DFT results

With TASK on r²SCAN+rVV10 geometries, we obtain for 2H-WS2 (space group P63/mmc) doped with 2.3×10²¹ cm⁻³ fluorine occupying 6.25% of the sulfur sites (bulk layered crystal, periodic neutral dopants, undoped r2SCAN+rVV10 lattice, site symmetry m, no SOC) (remark: not checked against measurements; another form is close in energy, and other methods may prefer it; the conduction band edge is ill-defined) a shift on doping of the fourth-lowest level into which the conduction band edge splits (majority spin) of 0.211 eV and a spectral weight of the fourth-lowest level into which the conduction band edge splits (majority spin) of 24 %.

Calculations on diamond-cubic Ge (Fd-3m) with 3.12% of its atoms replaced by O (1.4×10²¹ cm⁻³) (periodic array of neutral dopants, at the undoped r2SCAN lattice, site symmetry mm2, no spin-orbit coupling, conduction band edge taken at L) with r2SCAN (remark: not checked against measurements; the host is distorted throughout the cell; another form is close in energy, and other methods may prefer it; its carriers are neither clearly free nor bound) yield a doping-induced shift of the fourth-lowest split conduction-band-edge level of 0.249 eV, a spectral-weight fraction of the fourth-lowest CBM-derived level of 14 %, a shift on doping of the fifth-lowest level into which the conduction band edge splits of 0.400 eV and a spectral weight of the fifth-lowest level into which the conduction band edge splits of 15 %.

With LAK on r²SCAN geometries, we obtain for 4H-SiC:Pb (P63mc, [Pb] = 3.0×10²¹ cm⁻³, 6.25% of C sites) (charge-neutral periodic doping, hexagonal site bonded to 4 silicon atoms, cell fixed to the undoped r2SCAN lattice, dopant site symmetry 3m, no spin-orbit interaction) (remark: not checked against measurements; the structure may be peculiar to so small a cell; another form is close in energy, and other methods may prefer it; the doped cell is a semimetal; the conduction band edge is ill-defined) a doping-induced shift of the fourth-lowest split conduction-band-edge level of 0.530 eV and a spectral-weight fraction of the fourth-lowest CBM-derived level of 30 %.